tetragonal Bi2 Mg1 Zr3 [P-4m2, no. 115]
functional: r2SCAN+rVV10
theoretical band gap: 0.0 eV

orthorhombic zinc diselenite (ZnSe2O5) [Pbcn, no. 60]
functional: r2SCAN+rVV10
theoretical band gap: 3.5 eV

KCu3Ni3Ga(P2O7)4 [P1]
functional: r2SCAN+U
theoretical band gap: 1.8 eV

rhombohedral Ca1 Hg1 O2 [R-3m, no. 166]
functional: DFT-HSE06
theoretical band gap: 3.8 eV

SbAs2I9 [P1]
functional: DFT-HSE06
theoretical band gap: 2.5 eV

MgTe [Pnma]
functional: DFT-HSE06
theoretical band gap: 2.9 eV
experimental value: MgTe (phase not stated): band gap = 3.49 eV

monoclinic O4 Ti1 W1 [P21/c, no. 14]
functional: HSEsol
theoretical band gap: 0.6 eV

triclinic Bi5 Ir3 Mo12 O48 [P1, no. 1]
functional: DFT-HSE06
theoretical band gap: 3.0 eV